First-principles data

With sX-LDA, we obtain for the (100) RbKMgH$_4$ surface [I4mm, #107] (10.1-Å-thick slab) an E$_{vac}$ − E$_{CBM}$ of 1.06 eV.
Calculations on the (010) InAl$_2$B$_2$As$_5$ surface [Cm, #8] (7.5-Å-thick slab) with BEEF-vdW yield an E$_{vac}$ − E$_{CBM}$ of 4.42 eV.